Q: What does r2SCAN+rVV10 give for In$_{3}$Se$_{4}$S (space group P3m1, trigonal) (remark: the magnetic order is undecided)?
A: The maximum local magnetic moment is 0.35 μB, the saturation magnetisation μ_0M_s is 0.06 T, the unsigned degree of spin polarisation at E$_{F}$ is 98 % and the energy by which FM order is favored over the best competing order is 0.0 meV per magnetic atom.

Task: estimate the r2SCAN+U result for Mo$_{7}$WEr$_{8}$O$_{24}$ (space group P$\bar{1}$, triclinic) (remark: 4f moments left out).
Answer: maximum local magnetic moment 1.68 μB, saturation magnetisation μ_0M_s 0.00 T and energy by which FM order is favored over the best competing order -54 meV per magnetic atom

Q: What does r2SCAN+U give for W$_{12}$Y$_{11}$LiO$_{48}$ (space group Cm, monoclinic) (remark: the magnetic order is undecided)?
A: The maximum local magnetic moment is 0.44 μB, the saturation magnetisation μ_0M_s is 0.13 T and the energy by which FM order is favored over the best competing order is 0.0 meV per magnetic atom.

Q: What does r2SCAN+rVV10 give for VLi$_{2}$Cl$_{6}$ (space group R$\bar{3}$, rhombohedral)?
A: The maximum local magnetic moment is 0.96 μB, the saturation magnetisation μ_0M_s is 0.06 T and the energy by which FM order is favored over the best competing order is 1 meV per magnetic atom.

Q: What does r2SCAN meta-GGA give for NaY7C4 (space group P-6m2) (remark: the magnetic order is undecided)?
A: The maximum local magnetic moment is 0.12 μB, the saturation magnetisation μ_0M_s is 0.01 T, the unsigned degree of spin polarisation at E$_{F}$ is 53 % and the energy by which FM order is favored over the best competing order is 0.0 meV per magnetic atom.

Task: estimate the r2SCAN+U result for nickel germanate (space group Imma, orthorhombic).
Answer: maximum local magnetic moment 1.70 μB, saturation magnetisation μ_0M_s 0.00 T and energy by which FM order is favored over the best competing order -19 meV per magnetic atom
When Ni2GeO4 (cubic, Fd-3m) is measured, the ordered moment is 2.2 μB (for Ni, 4.2 K).

Q: What does r2SCAN+U give for Fe$_{5}$Na$_{3}$O$_{9}$ (space group C2/c, monoclinic)?
A: The maximum local magnetic moment is 3.98 μB, the saturation magnetisation μ_0M_s is 0.00 T and the energy by which FM order is favored over the best competing order is -247 meV per magnetic atom.

Q: What does r2SCAN meta-GGA give for TcY$_{6}$CaSi$_{8}$O$_{28}$ (space group P1, triclinic) (remark: the magnetic order is undecided)?
A: The maximum local magnetic moment is 1.74 μB.